Task: estimate the DFT-r2SCAN result for Ca3Pt2In2 (Pbcm).
Answer: electrons per atom (filled shells, Pt 5d) 9.3, band centre from the Fermi level (filled shells, Pt 5d) -3.06 eV, electrons per atom (filled shells, In 5s) 1.5, band centre from the Fermi level (filled shells, In 5s) -5.58 eV, electrons per atom (filled shells, In 5p) 2.8 and band centre from the Fermi level (filled shells, In 5p) -2.09 eV

Task: estimate the r2SCAN+rVV10 result for InGaTe3 (P21/c).
Answer: electrons per atom (filled shells, In 5s) 1.1, band centre from the valence band top (filled shells, In 5s) -5.71 eV, electrons per atom (filled shells, In 5p) 1.7, electrons per atom (filled shells, Ga 4s) 1.2, band centre from the valence band top (filled shells, Ga 4s) -6.82 eV and electrons per atom (filled shells, Ga 4p) 1.9

Task: estimate the DFT-r2SCAN result for Bi2In4S9 (P-3c1).
Answer: electrons per atom (filled shells, S 3p) 4.7 and band centre from the valence band top (filled shells, S 3p) -2.28 eV

Q: What does DFT-r2SCAN give for La3IrC4 (C2/m)?
A: The electrons per atom (filled shells, C 2p) is 3.1 and the band centre from the Fermi level (filled shells, C 2p) is -4.95 eV.

Q: What does r2SCAN+U give for BaLa7Mn8O24 (Pm-3m)?
A: The electrons per atom (filled shells, Mn 3d) is 4.9, the band centre from the Fermi level (filled shells, Mn 3d) is -4.69 eV, the electrons per atom (filled shells, O 2p) is 5.0 and the band centre from the Fermi level (filled shells, O 2p) is -4.44 eV.

Task: estimate the DFT-r2SCAN result for Sc3RuGe3 (C2/m).
Answer: electrons per atom (filled shells, Ge 4p) 3.1 and band centre from the Fermi level (filled shells, Ge 4p) -3.09 eV

Task: estimate the DFT-r2SCAN result for Sr2MgRh4Sb3 (P-4m2).
Answer: electrons per atom (filled shells, Rh 4d) 8.7, band centre from the Fermi level (filled shells, Rh 4d) -2.42 eV, electrons per atom (filled shells, Sb 5s) 1.6, band centre from the Fermi level (filled shells, Sb 5s) -10.19 eV, electrons per atom (filled shells, Sb 5p) 3.7 and band centre from the Fermi level (filled shells, Sb 5p) -3.72 eV

Q: What does DFT-r2SCAN give for TiV5 (Cmmm)?
A: The electrons per atom (filled shells, Ti 3d) is 3.0, the band centre from the Fermi level (filled shells, Ti 3d) is -1.55 eV, the electrons per atom (filled shells, V 3d) is 4.0 and the band centre from the Fermi level (filled shells, V 3d) is -1.57 eV.

Task: estimate the DFT-r2SCAN result for La2W3O12 (C2/c).
Answer: electrons per atom (filled shells, O 2p) 4.8 and band centre from the valence band top (filled shells, O 2p) -1.97 eV

Task: estimate the r2SCAN+rVV10 result for C17H13NO4Ti (P2_1).
Answer: electrons per atom (filled shells, N 2p) 3.5, band centre from the valence band top (filled shells, N 2p) -4.82 eV, electrons per atom (filled shells, H 1s) 0.7, band centre from the valence band top (filled shells, H 1s) -5.73 eV, electrons per atom (filled shells, Ti 3d) 2.3 and band centre from the valence band top (filled shells, Ti 3d) -1.47 eV

Q: What does DFT-r2SCAN give for SmNiB4 (I4/mmm)?
A: The electrons per atom (filled shells, Sm 5d) is 2.0, the band centre from the Fermi level (filled shells, Sm 5d) is -3.94 eV, the electrons per atom (filled shells, Ni 3d) is 8.7, the band centre from the Fermi level (filled shells, Ni 3d) is -2.67 eV, the electrons per atom (filled shells, B 2p) is 2.5 and the band centre from the Fermi level (filled shells, B 2p) is -4.76 eV.

Task: estimate the DFT-r2SCAN result for In(SeO3)(OH) (P-1).
Answer: electrons per atom (filled shells, In 5s) 0.5, band centre from the valence band top (filled shells, In 5s) -5.39 eV, electrons per atom (filled shells, In 5p) 0.8, band centre from the valence band top (filled shells, In 5p) -3.69 eV, electrons per atom (filled shells, H 1s) 0.3 and band centre from the valence band top (filled shells, H 1s) -5.36 eV

Task: estimate the DFT-r2SCAN result for LaPdAuSn2 (P21/m).
Answer: electrons per atom (filled shells, La 5d) 2.1, band centre from the Fermi level (filled shells, La 5d) -2.24 eV, electrons per atom (filled shells, La 4f) 0.2, band centre from the Fermi level (filled shells, La 4f) -1.59 eV, electrons per atom (filled shells, Pd 4d) 9.3 and band centre from the Fermi level (filled shells, Pd 4d) -3.63 eV

Task: estimate the DFT-r2SCAN result for La2Ni2Zn15 (R-3m).
Answer: electrons per atom (filled shells, Zn 3d) 10 and band centre from the Fermi level (filled shells, Zn 3d) -7.57 eV

Task: estimate the r2SCAN+rVV10 result for KAg2PSe3S (Cm).
Answer: electrons per atom (filled shells, K 3p) 6.0, band centre from the valence band top (filled shells, K 3p) -14.02 eV, electrons per atom (filled shells, Ag 4d) 9.9, band centre from the valence band top (filled shells, Ag 4d) -3.95 eV, electrons per atom (filled shells, P 3p) 2.9 and electrons per atom (filled shells, Se 4p) 4.7

Q: What does DFT-r2SCAN give for La2CuAg (Pmc21)?
A: The electrons per atom (filled shells, La 5d) is 2.3, the band centre from the Fermi level (filled shells, La 5d) is -1.57 eV, the electrons per atom (filled shells, La 4f) is 0.1, the band centre from the Fermi level (filled shells, La 4f) is -1.56 eV, the electrons per atom (filled shells, Cu 3d) is 9.7 and the band centre from the Fermi level (filled shells, Cu 3d) is -3.10 eV.